1. a-Si3N4 with an areal density of 4.3 per nm² for NH2 and 4.3 per nm² for NH, reaction N-H* + Ru(EtCp)2 → N-Ru(EtCp)* + EtCpH (Ru(EtCp)2 = bis(ethylcyclopentadienyl)ruthenium) at a full inhibitor layer of butanoic acid (bound by nPrCOOH + NH2* → C4H7O2* + NH3; 4.3 per nm²), less one molecule per cell,, 1.16 nm² cell, gas at 10 Pa: transition-state theory on rev-vdW-DF2//r2SCAN+rVV10 (remark: not checked against measurements; an unconfirmed saddle; its edge-sharing tetrahedra may be unusually reactive; one patch of a glass that a learned potential made; the separated products may be too high; the slab has a lower form; with estimated vibrations) log10 of the net rate per site in s⁻¹ at 150 °C, ignoring competing reactions -40.8, log10 of the net rate per site in s⁻¹ at 250 °C, ignoring competing reactions -33.3, log10 of the net rate per site in s⁻¹ at 350 °C, ignoring competing reactions -28.1
2. amorphous SiO2 with 4.1×10¹⁴ OH/cm², reaction [C2H5O]* + MoCl5 → Cl* + [C2H5O]MoCl4 at a full inhibitor layer of ethanol (bound by EtOH + OH* → C2H5O* + H2O; 3.4 per nm²), less one molecule per cell,, 1.45 nm² cell, gas at 10 Pa: transition-state theory on optB88-vdW//r2SCAN+rVV10 (remark: not checked against measurements; one patch of a glass that a learned potential made; the slab has a lower form; with estimated vibrations) log10 of the net rate per site in s⁻¹ at 250 °C, ignoring competing reactions -3.6, log10 of the net rate per site in s⁻¹ at 400 °C, ignoring competing reactions -2.9, log10 of the net rate per site in s⁻¹ at 550 °C, ignoring competing reactions -2.5
3. clean W(110), reaction Ru(tmm)(CO)3 → Ru(tmm)(CO)2* + CO* (Ru(tmm)(CO)3 = tricarbonyl(trimethylenemethane)ruthenium) at a full inhibitor layer of butylphosphonic acid (bound by BuPO3H2 → PC4H10O3* + ½ H2; 5.4 per nm²), 1.48 nm² cell, gas at 10 Pa: transition-state theory on r2SCAN+rVV10 (remark: not checked against measurements; from a constrained structure, not a true saddle; the final products' energy is unknown; the inhibitors move aside, over an unknown barrier; with estimated vibrations) log10 of the net rate per site in s⁻¹ at 150 °C, ignoring competing reactions -94.4, log10 of the net rate per site in s⁻¹ at 250 °C, ignoring competing reactions -77.0, log10 of the net rate per site in s⁻¹ at 350 °C, ignoring competing reactions -65.1
4. amorphous Al2O3 with 7.2×10¹⁴ OH/cm², reaction O-H* + Hf(NMe2)4 → O-Hf(NMe2)3* + HNMe2 (Hf(NMe2)4 = tetrakis(dimethylamido)hafnium) at a full inhibitor layer of ethanol (bound by EtOH + OH* → C2H5O* + H2O; 5.4 per nm²), 1.11 nm² cell, gas at 10 Pa: transition-state theory on HSE06-D3(BJ)//r2SCAN+rVV10 (remark: not checked against measurements; a surface atom is drawn up, over an unknown barrier; from a constrained structure, not a true saddle; one patch of a glass that a learned potential made; the slab has a lower form; the top may be a constrained point on the way into the layer; with estimated vibrations) log10 of the net rate per site in s⁻¹ at 150 °C, ignoring competing reactions -15.2, log10 of the net rate per site in s⁻¹ at 250 °C, ignoring competing reactions -13.4, log10 of the net rate per site in s⁻¹ at 350 °C, ignoring competing reactions -12.1
5. clean Ru(0001), reaction Ru(chd)(CO)3 → Ru(chd)(CO)2* + CO* (Ru(chd)(CO)3 = tricarbonyl(1,3-cyclohexadiene)ruthenium) at a full inhibitor layer of (dimethylamino)trimethylsilane (bound by SiMe3(NMe2) → SiC5H14N* + ½ H2; 1.9 per nm²), less one molecule per cell,, 1.57 nm² cell, gas at 10 Pa: transition-state theory on optB88-vdW//r2SCAN+rVV10 (remark: not checked against measurements; the inhibitors move aside, over an unknown barrier; with estimated vibrations) log10 of the net rate per site in s⁻¹ at 150 °C, ignoring competing reactions 4.2, log10 of the net rate per site in s⁻¹ at 250 °C, ignoring competing reactions 4.1, log10 of the net rate per site in s⁻¹ at 350 °C, ignoring competing reactions 4.1
6. amorphous HfO2 with 6.7×10¹⁴ OH/cm², reaction C4H10O3P* + H* → C4H10 + HO3P* at a full inhibitor layer of butylphosphonic acid (bound by BuPO3H2 + OH* → PC4H10O3* + H2O; 3.3 per nm²), 1.19 nm² cell: transition-state theory on ωB97M-V//r2SCAN+rVV10 (remark: r2SCAN+rVV10 missed its lab check on layers' densities and losses; one patch of a glass that a learned potential made; other bonds change too; the loss may only thin the layer; with estimated vibrations) log10 of the net rate per site in s⁻¹ at 150 °C, ignoring competing reactions -32.1, log10 of the net rate per site in s⁻¹ at 250 °C, ignoring competing reactions -23.3, log10 of the net rate per site in s⁻¹ at 350 °C, ignoring competing reactions -17.3, log10 of the net rate per site in s⁻¹ at 450 °C, ignoring competing reactions -13.0